DFT results

optB88-vdW//rev-vdW-DF2 predicts that the reaction Zr(N(CH3)2)2(Cp)* → Zr(N(CH3)2)2* + (Cp)* on Si-terminated ZrSi2(021) (axes c < a < b) (remark: this method puts whole depositions too far uphill) has a reaction energy with each species adsorbed separately of 0.75 eV.
optB88-vdW//rev-vdW-DF2 predicts that the reaction CH3C(CH)CH3* → CH3C(C)CH3* + H* on Ru(10-11) (remark: not checked against measurements) has a reaction energy with each species adsorbed separately of -0.54 eV.
r2SCAN+rVV10//rev-vdW-DF2 gives the reaction cyclo[CH2CH2CH2CH2CH]* → cyclo[CH2CH2CH2CHCH]* + H* on Co/Si-terminated CoSi(100) (remark: not checked against measurements; the slab's lower magnetic state isn't used) a reaction energy with each species adsorbed separately of 0.03 eV.
optB88-vdW//rev-vdW-DF2 gives the surface reaction CF₃_ads → CF₂_ads + F_ads on single-crystal Ir(211) (remark: not checked against measurements) a reaction energy with each species adsorbed separately of -0.78 eV.
r2SCAN+rVV10 predicts that the reaction [C5H13O2Si]* + Ru(tmm)(CO)3 → [C5H13O2Si]Ru(tmm)(CO)2* + CO (Ru(tmm)(CO)3 = tricarbonyl(trimethylenemethane)ruthenium) at a full inhibitor layer of trimethoxy(propyl)silane (bound by Si(nPr)(OMe)3 → SiC5H13O2* + CH2O* + ½ H2; 2.0 per nm²) on bare W(110) (1.48 nm² cell) (remark: not checked against measurements; the separated products may be too high) has an overall energy change of reaction from isolated reactants to isolated products of 1.64 eV.
rev-vdW-DF2 predicts that the reaction Mo(C6H6)2* → Mo(cyclo[CCHCHCHCHCH])(C6H6)* + H* on Si-terminated Mo3Si(110) (remark: this method puts whole depositions too far uphill) has a reaction energy with each species adsorbed separately of -1.42 eV.
optB88-vdW//rev-vdW-DF2 gives the fragmentation of surface-bound MoO₂(NH₃) into surface-bound MoO₂ and NH₃ on the (001) face of beta-Mo₂N terminated by molybdenum and nitrogen (remark: this method puts whole depositions too far uphill; the program warned about an electronic state) a reaction energy with each species adsorbed separately of -0.15 eV.
optB88-vdW//r2SCAN+rVV10 gives the reaction O-H* + HfCp(NMe2)3 → O-Hf(C5H5)(NMe2)2* + HNMe2 (HfCp(NMe2)3 = (cyclopentadienyl)tris(dimethylamido)hafnium) at a full inhibitor layer of trimethoxy(propyl)silane (bound by Si(nPr)(OMe)3 + H* → SiC5H13O2* + CH4O; 2.8 per nm²) on a-SiO₂ slab with 4.1 surface OH per nm² (A = 1.45 nm² per cell) (remark: not checked against measurements; a spectator ligand has slipped on or left its metal; one patch of a glass that a learned potential made; the slab has a lower form) an energy change of reaction from isolated reactants to adsorbed products of 2.06 eV.
r2SCAN+rVV10//rev-vdW-DF2 predicts that the reaction Si2H6* → 2 SiH3* on Si-terminated C54-TiSi2(111) precovered with 4.4 CH3CH(CH3)O per nm² (in-plane cell area 1.36 nm²) (remark: not checked against measurements; the surface itself rearranges; the layer rearranges into a lower form than its reference; an adsorbed state may be short-lived; the layer has a lower arrangement that the search missed; the search may have missed a lower arrangement of the layer) has a reaction energy with each species adsorbed separately of 0.70 eV.
r2SCAN on r2SCAN+rVV10 geometries gives the reaction Si-N + CH3OH → Si-OCH3 + H-N of one molecule with one Si-N bond in hydrogenated amorphous silicon nitride (SiN:H) with 20% H (modelled as Si44N62H26) (at one 1.74 Å bond picked as typical, with the attacked Si bonded to 1 H and 3 N, and the leaving N to 3 Si at angles of 111° and 126° to the bond) (remark: the same calculation in r2SCAN+rVV10 missed its lab check on reaction energies; the glass is a bond-switching model; the attacked bond doesn't fully break) a reaction energy relative to the gas-phase molecule and the pristine glass (negative = exothermic) of 2.57 eV.
rev-vdW-DF2 gives the reaction Mo(CH2CHCH2)(CO)* → Mo(CO)* + CH2CHCH2* on Mo(111) (remark: this method puts whole depositions too far uphill) a reaction energy with each species adsorbed separately of 0.43 eV.
rev-vdW-DF2//r2SCAN+rVV10 predicts that the reaction O-H* + HfCl4 → O-HfCl3* + HCl at a full inhibitor layer of 3-hexyne (bound by hexyne + H* → C6H11*; 2.7 per nm²), less one molecule per cell, on a-TiO₂ slab with 4.1 surface OH per nm² (A = 1.46 nm² per cell) (remark: not checked against measurements; one patch of a glass that a learned potential made) has an energy change of reaction from isolated reactants to adsorbed products of -1.09 eV.
rev-vdW-DF2 predicts that the surface reaction NH₃(ads) + Cl(ads) → NH₂(ads) + HCl(ads) on Al/Ir-terminated IrAl(110) (remark: not checked against measurements) has a reaction energy with each species adsorbed separately of 1.16 eV.
RPBE//rev-vdW-DF2 gives the reaction CH2CHCH2O* → CH2CHCHO* + H* on Rh(111) (remark: not checked against measurements) a reaction energy with each species adsorbed separately of -0.56 eV.
RPBE//rev-vdW-DF2 gives the reaction BC* → B* + C* on Al-terminated RuAl(100) (remark: not checked against measurements) a reaction energy with each species adsorbed separately of 1.20 eV.
r2SCAN+rVV10//rev-vdW-DF2 gives surface decomposition of AlBrI* to AlBr* + I* on the Al termination of Al₃Ti(110) (remark: this method puts whole depositions too far uphill) a reaction energy with each species adsorbed separately of 0.27 eV.